First-principles data

A (110) slab of TiW2Re in Immm was studied in DFT-PBEsol, where its surface energy equals 3.57 J/m². Within r²SCAN+rVV10, a (001) slab of ordered CdSnSb0.5P1.5 in C2 is found to have a VBM depth below vacuum of 4.75 eV.